DFT results

Task: estimate the r²SCAN result for Ga2MgSr4 [R-3m, #166].
Answer: m(Mg) -0.05 μB and m(Ga) 0.11 μB

Task: estimate the r2SCAN+rVV10 result for Bi2Cl7Fr [Cmmm, #65].
Answer: energy spacing of the two uppermost valence bands 0.33 eV